cubic nickel monoaluminide (Pm-3m), random distribution of S on the Al sublattice, defect-to-lattice-site ratio 2.8:100, corresponding to 6% of the aluminum positions by GGA-PBEsol => typical d$_{NN}$(S–S) 4.38 angstrom, typical shortest S–Al distance for each S atom 2.77 angstrom, typical shortest S–Ni distance for each S atom 2.30 angstrom, typical d$_{NN}$(Al–Al) 2.84 angstrom, typical shortest Al–Ni distance for each Al atom 2.47 angstrom, typical d$_{NN}$(Ni–Ni) 2.84 angstrom